Computed values

When MoN (space group P63/mmc) is calculated with PBE, the electronic DOS in a window of about ±0.2 eV centered on the Fermi energy is 0.381 states/eV per atom.
We ran PBEsol on ordered Sn0.5Ge0.25Si0.25 (space group Cm) and found that its electronic DOS in a window of about ±0.2 eV centered on the Fermi energy is 0.399 states/eV per atom.
We ran PBE on a (100)-oriented film of NbMo (≈8 Å thick, Mo → Ta substitution at the outermost Mo sites) (remark: doubtful) and found that its electronic DOS in a window of about ±0.2 eV centered on the Fermi energy is 1.031 states/eV per atom.
We ran LDA on CoAl3 (11-20) (space group R-3m) (4.2 Å thin film) and found that its electronic DOS in a window of about ±0.2 eV centered on the Fermi energy is 0.967 states/eV per atom, its electron spin polarization in an energy window around EF is -37.84 % and its largest atomic spin magnetic moment is 1.319 Bohr magnetons.
When TiNbInC (space group P-6m2) is calculated with PBEsol, the electronic DOS in a window of about ±0.2 eV centered on the Fermi energy is 0.365 states/eV per atom.
When fluorite-type NiSi2 (1 1 1) (12.6 Å thin film) is calculated with LDA, the electronic DOS in a window of about ±0.2 eV centered on the Fermi energy is 0.325 states/eV per atom.
When IrNi3 (11-20) (space group R-3m) (5.2 Å thin film) is calculated with PBE, the electronic DOS in a window of about ±0.2 eV centered on the Fermi energy is 2.095 states/eV per atom, the electron spin polarization in an energy window around EF is -53.66 % and the largest atomic spin magnetic moment is 0.771 Bohr magnetons.
When L11 NiCu (11-20) (space group R-3m) (6.2 Å thin film) is calculated with PBEsol, the electronic DOS in a window of about ±0.2 eV centered on the Fermi energy is 1.233 states/eV per atom.